Simulation summary

The (Te(Si) + Se(Si)) complex in Si (charge +1, spin 1/2, about C3v symmetry, nucleus: Si with 3 Si at 2.33 to 2.34 Å and 1 Se at 2.41 Å, with the most spin, mean of 3 alike) was studied in HSE06 (remark: probably depends on the cell's size; sensitive to the k-mesh; the isotropic part lacks core polarization), where its smallest-magnitude principal value of the ²⁹Si hyperfine tensor equals -11.7 MHz, its ²⁹Si hyperfine parameter A_2 (principal values ordered by magnitude) equals -11.9 MHz and its ²⁹Si principal hyperfine coupling constant of largest magnitude equals -43.7 MHz. Ta(Si) in 4H-SiC (4H polytype, charge -1, spin 1, on the quasi-cubic site of Si, about C3v symmetry, nucleus: Si with 4 C at 1.86 to 1.91 Å, 3.31 Å from the atom with the most spin, mean of 3 alike) was studied in HSE06 (remark: the isotropic part lacks core polarization), where its smallest-magnitude principal value of the ²⁹Si hyperfine tensor equals -23.6 MHz, its ²⁹Si hyperfine parameter A_2 (principal values ordered by magnitude) equals -23.9 MHz and its ²⁹Si principal hyperfine coupling constant of largest magnitude equals -25.9 MHz.